Simulation summary

| formula | case | functional | mean NN distance [Å] | vertical distance between the top and bottom atoms [Å] | min. S–1NN distance [Å] | largest S–ligand distance in the first coordination shell [Å] |
|---|---|---|---|---|---|---|
| NbSSe | sheet, uniaxially strained in-plane by +4.5%, normal to a shortest lattice vector, remaining dimensions unchanged | PBEsol | 2.509 | 3.173 | 2.461 | 2.484 |